- Si2N2O (space group No. 36), H–vacancy complex (H_{i}–V_{O}), charge +1, Cs symmetry, atom: the defect's H, with 2 Si as neighbours: r²SCAN (remark: the H fills the vacancy) on-site IFC along the stiffest principal axis (rest of the lattice fixed) 8.39 eV/Å², on-site IFC (intermediate axis, other atoms fixed) 2.94 eV/Å², lowest eigenvalue of the single-atom Hessian (all other atoms frozen) 2.68 eV/Å², ΔZPE (H − D, harmonic approximation) 58 meV
- isolated neutral Ne–Y diatomic system, lowest electronic state found, head-on collision, vs. center-of-mass energy: scalar-relativistic CCSD(T) (remark: not checked against measurements) distance of closest approach at 1 eV 2.092 Å, distance of closest approach at 3 eV 1.776 Å, distance of closest approach at 10 eV 1.484 Å, distance of closest approach at 30 eV 1.211 Å, distance of closest approach at 300 eV 0.683 Å, distance of closest approach at 1000 eV 0.4648 Å
- Ru (space group P63/mmc), free-standing 1.71 nm thick (0001) film, 8 atomic layers, with 7.9 N atoms/nm² adsorbed in an ordered layer on the top face: r²SCAN DOS(E_F) normalised by the number of atoms in the conductor 0.903 states/(eV atom)
- formation of cyclo[C(CH3)CH2CH2CH2CH2CH]* and H* from cyclo[C(CH3)CH2CH2CH2CH2CH2]* on the Mo(110) facet: harmonic transition-state theory on optB88-vdW//rev-vdW-DF2 (remark: the same calculation in rev-vdW-DF2 missed its lab check on barriers) log10 of the rate constant of the forward reaction in s⁻¹ at 200 °C 11.8, log10 of the rate constant of the forward reaction in s⁻¹ at 300 °C 12.0, log10 of the rate constant of the forward reaction in s⁻¹ at 400 °C 12.2, log10 k_b (s⁻¹ per site, unit coverages) at 300 °C 5.0
- CoSi2 (space group No. 225), freestanding (111) thin film (t = 1.23 nm), 12 atomic planes, both surfaces ending in Si 0.77 Å above the adjacent Co plane as cut, ordered O overlayer adsorbed on the upper surface at a coverage of 8.2 atoms nm⁻²: PBEsol on rescaled r²SCAN geometries DOS(E_F) normalised by the number of atoms in the conductor 0.525 states/(eV atom)
- Hf in place of one Al atom 2.2 Å below the Al/Ir-terminated IrAl(110) surface: r²SCAN+rVV10 on rescaled rev-vdW-DF2 geometries (remark: the same calculation in rev-vdW-DF2 missed its lab check on pure metals) E_f(Hf_Al) with respect to solid Hf and Al -0.01 eV, seg. energy (ref. like site at depth 4.4 Å, negative favors this site) -0.38 eV
- O vacancy next to 2 N incorporated in place of 2 O near the interface of an amorphous SiO2 film on amorphous InGaZnO4 in model 2, 2.3 Å into the a-InGaZnO4 from interface 1: r²SCAN (remark: one site in one model; shallow levels aren't counted; a nearby site is lower; a lower state of another sort isn't counted; the defect moves or rebonds away from this site; includes a wider rearrangement of the stack; its depth differs with its charge) preferred charge state for a Fermi level at the valence band top of amorphous InGaZnO4 4 e, charge state of lowest formation energy at the conduction band minimum of amorphous InGaZnO4 0.00 e
- Cu (fcc) Σ67(972)[-111] STGB: r²SCAN largest interstitial site radius, taken to the nearest atomic centre rather than the atom's surface 1.99 Å
- dissociative ionization of gaseous AlHI2 into AlI2 + H⁺ + 2 e⁻ by electron impact: B2GP-PLYP-D3(BJ)//ωB97X-D3(BJ) (remark: not checked against measurements) minimum energy thermochemically required for the reaction at 0 K 16.85 eV
- substitutional As at the Ta site 1.3 Å below the Al-terminated Al3Ta(110) surface, relaxed As position: off-site: rev-vdW-DF2 (remark: this method missed its lab check on pure metals) formation energy of substitutional As at the Ta site relative to AsH3(g) − 3/2 H2(g) and Ta(s) 0.73 eV, seg. energy (ref. like site at depth 4.0 Å, negative favors this site) -0.54 eV
- gas-phase dissociation Cu(hfac)(vtms)⁺ → Cu(vtms) + hfac⁺ (rearranged), hfac: hexafluoroacetylacetonato, vtms: vinyltrimethylsilane: ωB97M-V//ωB97X-D3(BJ) (remark: not checked against measurements; the double hybrid and the other functionals disagree) dissociation energy at 0 K 6.88 eV
- fourth transition state in the aqueous cleavage of the Si-N bond of Si(NHSiH3)F2-NHSiH3 (a cluster model of silicon nitride) by HF2⁻, 3 further explicit waters, etchant at 1 mol/L, associative path; at this point: Si-N breaks: B3LYP-D4/C-PCM length of the Si–N bond to the leaving group 2.912 Å, magnitude of the imaginary wavenumber 78 cm⁻¹
- Li2ZnSi (space group No. 194), r2SCAN lattice parameters and atomic positions: HSE06 areal ballistic conductance for transport normal to the (0001) plane 0.0668 ×10¹⁵ S/m², areal ballistic conductance for transport normal to the (10-10) plane 0.183 ×10¹⁵ S/m², areal ballistic conductance for transport normal to the (11-20) plane 0.183 ×10¹⁵ S/m², areal ballistic conductance for transport normal to the (10-11) plane 0.172 ×10¹⁵ S/m²
- gaseous SiMe3(SH), name: trimethyl(sulfanyl)silane: binary-encounter-Bethe (BEB) theory on Hartree-Fock orbitals with an ωB97M-V threshold (remark: not checked against measurements) maximum total EI cross section 15.8 Å², position of the maximum in the electron ionisation cross-section 68 eV
- the gas-phase dissociation RuI2(CO)2⁻ → RuI(CO)2⁻ + I: ωB97M-V//ωB97X-D3(BJ) (remark: not checked against measurements) dissociation energy at 0 K 2.54 eV
- hydroxylated α-Al2O3(0001) surface with 15.3 bridging OH groups per nm², surface O atom (bonded to H and 2 Al, and to Hf of the adsorbate; donating 2 H bonds to O; 0.1 Å above the adsorbate-free surface's top heavy atom; one of 2 alike) beside the adsorbed product of the step O-H* + Hf(NEt2)4 → O-Hf(NEt2)3* + HNEt2, at a coverage of 0.73/nm²: r²SCAN+rVV10 (remark: the product may have lower forms) d_O-H 0.98 Å, length of the shortest oxygen–aluminum bond 1.84 Å, max. O-Al bond distance 2.07 Å, O–Hf(ads) bond length 2.36 Å, shortest donated H-bond distance d(H···O) 1.99 Å
- an isolated pair of neutral Na and Ru atoms, lowest electronic state found, relative to the separate atoms: scalar-relativistic LDA (remark: not checked against measurements) pair potential V(r) at r = 1.8 Å 1.549 eV, pair potential V(r) at r = 2 Å -0.114 eV, pair potential V(r) at r = 2.2 Å -1.033 eV, pair potential V(r) at r = 2.4 Å -1.475 eV
- P–O bond cleavage in PO(OH)2-OPO(OH)2 (a cluster model of phosphosilicate glass) by HF2⁻ in aqueous solution, 3 additional explicit H₂O, etchant at 1 mol L⁻¹, alternative pathway (associative) rather than the lowest found: PBE0-D3(BJ)/SMD//B3LYP-D4 (remark: this method missed its lab check) overall free-energy barrier ΔG‡ (25 °C, largest climb from the reactants or any earlier minimum) 104.7 kJ mol⁻¹
- anatase TiO2 (space group No. 141), W interstitial defect: r²SCAN closest tungsten–oxygen distance, charge state +6 1.78 Å, closest tungsten–oxygen distance, charge state +5 1.91 Å, closest tungsten–oxygen distance, charge state +4 1.92 Å, closest tungsten–oxygen distance, charge state +2 1.94 Å
- amorphous indium-zinc oxide (1:2 In:Zn), In atom (with a share of the trapped electrons; neighbours O at 2.12, 2.13, 2.25, 2.40 and 2.57 Å; nearest metal Zn at 2.68 Å; 3.93 Å from the defect) at interstitial H (charge -1; as a hydroxyl; nearest metals Zn at 2.4 Å, In at 2.4 Å, In at 2.8 Å, Zn at 3.0 Å and In at 3.0 Å): LAK ΔSCF on r²SCAN geometries (remark: not checked against measurements; a learned potential made the glass; it may ionize in a larger cell; metals trap two of the electrons, and in HSE06 such forms are almost never as stable as charge +1; without the cell's charged background, about 0.2 eV higher per unit of positive charge) ΔBE(In 3d) relative to the In mean in the defect-free film -0.20 eV
- amorphous InGaZnO_x (In/Ga/Zn molar ratio 2/1/2), O atom (bonded to 1 In and 2 Zn; to 2 In and 1 Zn without the defect; 3.25 Å from the defect) at an O vacancy holding one H (charge -1; as H on metal; the missing O was bonded to 1 In, 1 Ga and 2 Zn; nearest metals Ga at 1.5 Å, In at 1.9 Å, Zn at 2.2 Å, In at 3.0 Å and In at 3.6 Å): HSE06 on r²SCAN geometries (remark: such values missed their lab check; a learned potential made the glass; metals trap two of the electrons, and in HSE06 such forms are almost never as stable as charge +1) C_Q (e²qQ/h) of ¹⁷O -2.58 MHz
- gas-phase reaction GaCl(AsH3)⁻ → Ga(AsH3) + Cl⁻: ωB97M-V//ωB97X-D3(BJ) (remark: not checked against measurements) dissociation energy at 0 K 1.40 eV
- Ti(NH3)I3(ads) → Ti(NH2)I3(ads) + H(ads) on TiN(100) with mixed N/Ti termination: optB88-vdW//rev-vdW-DF2 (remark: the same calculation in rev-vdW-DF2 missed its lab check) reaction barrier measured from the adsorbed reactant 0.51 eV
- C (space group Fd-3m), Hg on C's site, net spin 3 μB at charge +1 and 2 μB at charge 0: r²SCAN (remark: the spin is unsure) mass-weighted atomic displacement between the relaxed +1 and 0 charge states 1.02 amu^½ Å, ΔR_max between charge states +1 and 0 0.06 Å
- amorphous In-Zn oxide (In:Zn = 1:1), O atom (bonded to 2 In and 2 Zn; 2.96 Å from the defect) at interstitial H (charge -1; as a hydroxyl; nearest metals Zn at 2.2 Å, Zn at 2.4 Å, In at 2.6 Å, In at 2.6 Å and In at 2.7 Å): r²SCAN (remark: not checked against measurements; a learned potential made the glass; metals trap two of the electrons, and in HSE06 such forms are almost never as stable as charge +1; includes a lasting rearrangement of the glass; without the cell's charged background, about 0.2 eV higher per unit of positive charge; with the core hole its sign may differ) initial-state O 1s core-level binding energy shift relative to the O average in the defect-free film -0.08 eV, ΔE_B(O 1s, initial state) with respect to the same site in the defect-free cell -0.10 eV
- the reaction Rh(acac)(CO)2(g) + 3/4 chd(g) → Rh(s) + 5/4 C6H6(g) + 4 CO(g) + 11/4 H2(g), acac: acetylacetonate, chd: 1,3-cyclohexadiene: r²SCAN+rVV10//rev-vdW-DF2 (remark: this method missed its lab check, putting depositions too far uphill) ΔE_rxn (electronic) 4.84 eV, reaction free energy at 200 °C with each gas at 1 bar 0.00 eV, reaction free energy at 300 °C with each gas at 1 bar -0.83 eV, reaction free energy at 400 °C with each gas at 1 bar -1.67 eV
- amorphous HfO2 with 6.7 OH/nm², methoxo(methyl)bis(methylcyclopentadienyl)hafnium adsorbed on a full inhibitor layer of acetylacetone (enol) (bound by Hacac + OH* → C5H7O2* + H2O; 3.3 per nm²), supercell area 1.19 nm², p_gas = 10 Pa: transition-state theory on rev-vdW-DF2//r²SCAN+rVV10 (remark: not checked against measurements; one patch of a glass that a learned potential made; with estimated vibrations) log10 of the equilibrium fractional coverage of the molecular (non-dissociated) precursor state at 250 °C, ignoring its reactions -9.3
- glassy MgAl2O4, reaction Al-O + H2O → Al-OH + H-O of one molecule with one Al-O bond, attack on the Al of an AlO4 unit at one 1.83 Å bond chosen for a low saddle point, leaving O shared by 3 Al at 112° and 131° to that bond: r²SCAN on r²SCAN+rVV10 geometries (remark: barely checked against measurements; a learned potential made the glass; other bonds change too; probably about 0.2 eV too low, to judge by coupled cluster on molecules; the search is unsure in glasses with a metal) reaction barrier measured from the molecule's most stable state beside the bond 0.08 eV
- fluorinated β-Ga2O3(010), with 11.6 F per nm², ligand transfer F* + AlCl(CH3)2 → Cl* + AlF(CH3)2, which hands Cl to a top Ga atom (originally bonded to 3 F and 2 O; already with 1 Cl in place of as many F), 1.37 nm² cell: RPBE//r²SCAN+rVV10 (remark: not checked against measurements; the surface is metastable, as it has a lower form) adsorption energy E_ads prior to reaction, with negative values for exothermic adsorption -0.52 eV
- non-crystalline InGaZnO4, In atom (bonded to 4 O; to 5 O without the defect; 3.62 Å from the defect) at an O vacancy holding one H (charge -1; as H on metal; the missing O was bonded to 2 In and 1 Zn; nearest metals In at 1.9 Å, Zn at 2.2 Å, In at 2.2 Å, Ga at 3.3 Å and Ga at 3.6 Å): r²SCAN (remark: such values missed their lab check, which had only other elements; a learned potential made the glass; it may ionize in a larger cell; metals trap two of the electrons, and in HSE06 such forms are almost never as stable as charge +1; includes a lasting rearrangement of the glass; the sign means little, as η is near 1) ¹¹⁵In quadrupole coupling C_Q (eQV_zz/h) -189 MHz, EFG asymmetry parameter η 0.94
- amorphous indium-gallium oxide (1:1 In:Ga), O atom (bonded to 3 Ga; 2.87 Å from the defect) at an O vacancy holding two H (charge +2; as one H on metal and a hydroxyl; the missing O was bonded to 2 In and 1 Ga; nearest metals Ga at 1.9 Å, In at 2.3 Å, In at 2.3 Å, Ga at 3.6 Å and In at 3.7 Å): LAK on r²SCAN geometries (remark: such values missed their lab check; a learned potential made the glass) C_Q (e²qQ/h) of ¹⁷O 5.47 MHz
- β-Si3N4(0001) functionalized with NH2 at 6.0/nm² and NH at 6.0/nm², band of the twist of NH2 bonded to two Si (mixed with the Mo-N stretch of N bonded to Mo and Si; one mode per cell) at the reacting site before the step N-MoCl4* + NH3 → N-MoCl3(NH2)* + HCl (earlier: MoCl5 binds at N-H and loses Cl as HCl; one surface proton had also moved), cell area 1.5 nm²: PBEsol (remark: such values missed their lab check in r2SCAN+rVV10) harmonic vibrational frequency 1110 cm⁻¹